Task: estimate the r2SCAN+rVV10 result for the reaction O-SiHCl2* + OH → O-SiCl2* + H2O (hydrogen abstraction by a radical; following O-H* + SiHCl3 → O-SiHCl2* + HCl; the grafted Si is bonded to one O of the surface) on hydroxylated α-cristobalite SiO₂(101) (single silanols, 4.9 OH/nm²) (1.63 nm² cell) (remark: the saddle covers only a later part of the step).
Answer: saddle-point distance R(O···H) of the bond formed in the reaction 1.28 Å, saddle-point distance R(Si···H) of the bond broken in the reaction 1.72 Å and lower limit of the transition-state imaginary vibrational frequency 1150 1/cm

Task: estimate the r2SCAN+rVV10 result for the reaction OH* → O* + H* (ligand's decomposition on a metal; following H2O → OH* + H) on bare Al(111) (1.10 nm² cell).
Answer: R(O-H) in the transition-state geometry, bond broken 1.41 Å and lower limit of the transition-state imaginary frequency 1381 1/cm